{"formula": "hexagonal BiLiSr", "sg": "P6̄m2", "xc": "PET-MAD-S 1.6 (machine-learned potential)", "remark": "without LO-TO splitting", "maximum zone-center phonon frequency (no LO-TO splitting) [1/cm]": 350}
{"formula": "rock-salt scandium nitride", "sg": "Fm3̄m", "case": "-0.5% biaxial strain parallel to (001)", "measured": "unstrained ScN (rock-salt, Fm-3m): smallest direct gap 2.1 eV", "xc": "DFT (r2SCAN)", "computed smallest direct gap [eV]": 1.276}
{"formula": "CaMn2O5", "sg": "Pmmn", "case": "+1% uniaxial strain along [001]", "xc": "M06-SX", "total magnetic moment per atom [μB/atom]": 0.00}
{"formula": "tetragonal InCr₂Hf", "sg": "P4/mmm", "xc": "r2SCAN+SOC", "remark": "not the ground state", "total magnetic moment per atom [μB/atom]": 1.25}
{"formula": "rhombohedral CS₁₄", "sg": "R3̄m", "case": "+3% biaxial strain parallel to (0001)", "xc": "PET-OMAD-S+D3(BJ) (machine-learned potential)", "strain energy per atom [meV per atom]": 2.943, "average in-plane stress (tensile positive) [GPa]": 0.634}
{"formula": "monoclinic AgNa₅As₂S₈", "sg": "Pm", "xc": "DFT (PBEsol)", "volume [Å3/atom]": 25.4}
{"formula": "tetragonal AgSc₂CSn", "sg": "P4/mmm", "xc": "DFT (PBEsol)", "volume [Å3/atom]": 17.4}
{"formula": "tetragonal Pt₃Co", "sg": "P4/mmm", "measured": "Co0.25Pt0.75 (alloy, disordered fcc, Fm-3m): magnetic anisotropy constant 0.25 MJ/m³ (perpendicular anisotropy energy, (111)-textured 200 Å-class film grown at 200 °C on Pt underlayer)", "xc": "WC", "remark": "doubtful", "spin-orbit-induced magnetic anisotropy energy (positive for an easy axis) [meV per atom]": 0.477, "MCA energy density (+ easy axis, − easy plane) [MJ/m³]": 5.400}
{"formula": "tetragonal Co₂FeGe", "sg": "P4/mmm", "case": "+0.8% biaxial strain parallel to (001)", "xc": "DFT (PBEsol)", "unit-cell edge length a [angstrom]": 3.962, "c-axis lattice parameter [angstrom]": 2.895, "mass density [g cm⁻³]": 9.002, "mean NN distance [angstrom]": 2.453, "shortest Ge–neighbor distance in the first coordination shell [angstrom]": 2.453, "maximum first-shell bond length around germanium [angstrom]": 2.453}
{"formula": "tetragonal Cu₅PdP", "sg": "P4/mmm", "xc": "DFT (r2SCAN)", "density of electronic states g(E) within roughly 0.2 eV on either side of the Fermi level [states/eV per atom]": 0.386}
{"formula": "tetragonal AlGaIr₄Mn₂", "sg": "P4/mmm", "xc": "MACE-MPA-0 (machine-learned potential)", "remark": "without LO-TO splitting", "maximum zone-center phonon frequency (no LO-TO splitting) [1/cm]": 322}
{"formula": "Sc2Se2Te", "sg": "Immm", "case": "+1% biaxial strain in the (001) plane, other dimensions held", "xc": "SCAN+rVV10", "conduction-band effective mass [m₀]": 0.58}